Simulation summary

trigonal S2 Se2 V1 W1 (space group P3m1, #156) by vdW-DF2 -> net magnetic moment μ 0.15 μ_B/atom
cobalt aluminum boride (CoAl$_2$B$_6$) (space group R-3m) by MACE-MPA-0 (machine-learned potential) -> formation energy per atom 0.01 eV atom⁻¹
GeSi$_2$N$_4$ (space group Pm), at 6 GPa by GLLB-SC -> calculated minimum direct band gap 6.201 eV
copper indium scandium oxide (Cu$_2$InScO$_4$) (space group P-3m1), keeping the Cu$_2$InAlO$_4$ lattice by DFT-PBE -> calculated energy band gap 0.79 eV